First-principles data

compound	space group	system	theory	remark	result	measured
PdNiGe	P4/nmm	-	HSE12s+SOC	-	density of states within about 0.2 eV of the Fermi level 0.133 states/eV per atom	-
YLaAl2Si2	P-3m1	-	TM	-	density of states within about 0.2 eV of the Fermi level 0.246 states/eV per atom	-
MgSnF6	Fm-3m	-	DFT-PBEsol	-	static permittivity 4.8	-
ordered In0.5Ga0.5S0.25Te0.75	P3m1	+3% equibiaxial strain in (0001)	r2SCAN+D3(BJ)	-	energy relative to the unstrained cell 13.84 meV/atom; mean in-plane stress, positive in tension 2.287 GPa	-
HfRh2Zn	I4/mmm	lattice fixed to that of TaRh2Zn	SCAN+rVV10	-	density of states within about 0.2 eV of the Fermi level 0.375 states/eV per atom; mean Fermi velocity 6.808 10⁵ m/s	-
MoMnAl	I4mm	-	MACE-MPA-0 (machine-learned potential)	-	energy of formation -0.25 eV per atom	-
LaZnGe	Imma	-	DFT-r2SCAN	-	energy of formation -0.68 eV per atom	-
Z-phase TaCrN	-	(100) plane strained biaxially by +1%, remaining dimensions unchanged	PBEsol+DMFT	-	largest lasting moment of a d shell in the paramagnet 0.129 μB; largest instantaneous moment of a d shell 1.885 μB; mass enhancement of the quasiparticles 1.206	-
rutile GeO2	-	(110) plane strained biaxially by -2.25%, remaining dimensions unchanged	DFT-HSE06	-	calculated smallest direct gap 4.466 eV	unstrained GeO2 (rutile, P42/mnm): band gap 4.6 eV
Ag2CuAl	Pmmm	-	DFT-PBEsol	-	volume 14.9 Å³ per atom	-
K2NaBi	P63/mmc	-2% equibiaxial strain in (0001)	DFT-r2SCAN	without LO-TO splitting	top optical phonon 160 cm⁻¹	-
CaInSnH	P3m1	-	RPA@r2SCAN	-	energy of formation -0.28 eV per atom	-
ScHfN2	P63/mmc	-	GAM	-	density of states within about 0.2 eV of the Fermi level 0.328 states/eV per atom; energy relative to the P4/mmm structure 54.53 meV/atom	-
Au2CuSn	R3m	-1.5% equibiaxial strain in (10-10)	DFT-HSE06	-	density of states within about 0.2 eV of the Fermi level 0.265 states/eV per atom; mean Fermi velocity 11.80 10⁵ m/s; mean in-plane stress, positive in tension -1.329 GPa	-
NbNiSi	P63mc	-	SOGGA	-	calculated band gap 0.00 eV	-
TaRu2Al3	P4mm	-	DFT-r2SCAN	-	density 8.925 g/cm³; mean distance to the nearest neighbour 2.577 Å; lattice constant a 3.070 Å; lattice constant c 9.159 Å; mean distance from the Ru site to its 12 nearest neighbours 2.743 Å	-
CdB2PbO6	R-3	+1.2% biaxial strain in the (10-10) plane	DFT-PBEsol	-	lowest optical phonon at the zone centre (negative if imaginary) 110.0 cm⁻¹; mean electronic relative permittivity 4.691; long-wavelength refractive index (mean over directions) 2.166	-
ordered TlGaS1.5Te0.5	P3m1	external pressure of 1 GPa	DFT (LDA)	without LO-TO splitting	top optical phonon 283 cm⁻¹	-
Mg6AlGa	P4/mmm	-	HSE12	-	calculated band gap 0.00 eV	-
Zr4GeSi	I422	-	DFT-r2SCAN	-	resistivity from phonons at 300 K (in the basal plane) 33.12 μΩ cm; resistivity from phonons at 300 K (along c) 12.61 μΩ cm; electron-phonon coupling constant λ 0.244; electrons' mean free path at 300 K 9.235 nm	-
Cu2MnI4	I-42m	on the lattice of Cu2CoI4	DFT-HSE06	-	calculated band gap 3.29 eV	-
NbCu5	F-43m	on the lattice of ZrCu5	SCAN+rVV10	-	calculated band gap 0.00 eV	-
Na3HgF6	R3	-	SevenNet-l3i5 (machine-learned potential)	-	volume 15.0 Å³ per atom	-
Ta2MoSi6	C222	-	DFT-PBEsol	-	energy of formation -0.56 eV per atom	-